DFT results

| Compound | Space group | Case | Method | Remark | Result |
|---|---|---|---|---|---|
| cubic perovskite SrTaO3 | Pm-3m | - | r2SCAN+rVV10 | - | bulk modulus 205 GPa |
| BaHgS2 | Pmc2_1 | - | r2SCAN+rVV10 | - | shear modulus 20 GPa; Young's modulus 51 GPa |
| RaNi2P4 (110) surface | Immm | spin-paired calculation | r2SCAN | - | work function 2.66 eV |
| Ta24Os5Ir3 (301) surface | Im-3 | - | PBEsol | - | surface energy 3.29 J/m2 |
| KSc15B24 | P-62m | - | r2SCAN+rVV10 | - | volume 13.7 Å³/atom |
| KBaPdTaO6 | Pnnm | - | r2SCAN+rVV10 | - | bulk modulus 157 GPa |
| Bi2VSbO6(SeO4)2 | P-31c | - | r2SCAN+rVV10 | - | shear modulus 24 GPa; Young's modulus 63 GPa |
| PbSn3Te4 | Pm-3m | - | HSE06 | - | calculated least direct gap 0.21 eV |
| Ti7Ge16OsO48 (100) surface | P2 | - | r2SCAN | - | surface energy 0.66 J/m2 |
| Sc3IrO | Cmcm | - | r2SCAN | - | energy of formation -1.78 eV/atom |
| NdRhO3 | Cmcm | - | r2SCAN | 4f moments left out | net moment 0.00 μB/atom |
| (NO2)8Cu(PF6)7F6 | Cmmm | - | HSE06+D3 | - | calculated band gap 2.51 eV |
| PtGe3O8 | C2/m | (20-1) surface | r2SCAN | - | ionization energy 7.27 eV |
| Li4Rh4Pd4Pt4Ge3Si3 | C2/m | (100) surface | r2SCAN | - | adsorption energy of whole CO2 in r2SCAN -0.33 eV |
| HfZrTa2N6 | Amm2 | - | r2SCAN | - | energy of formation -1.52 eV/atom |
| CsK7Si8 | P23 | - | r2SCAN+rVV10 | - | net moment 0.00 μB/atom |